{"compound": "GeSi4C5", "space_group": "Cm", "method": "TPSS", "remark": "doubtful: it includes the strain energy of another functional's geometry", "formation energy from the elements [eV per atom]": -0.24}
{"compound": "monoclinic Y3Sc3AsS5", "space_group": "Cm", "method": "DFT (PBEsol)", "volume per atom [Å³ per atom]": 19.3}
{"compound": "orthorhombic MgCdSe2", "space_group": "Amm2", "system": "(100) plane strained biaxially by +1%, remaining dimensions unchanged", "method": "HSE06 hybrid DFT", "calculated band gap [eV]": 2.30}
{"compound": "monoclinic In3AlGaPAs4", "space_group": "C2", "system": "-1.5% equibiaxial strain in (100)", "method": "HSE06 hybrid DFT", "longest In–X distance (X = first-shell neighbor) [Å]": 2.602, "out-of-plane strain normal to (100) [%]": 1.457}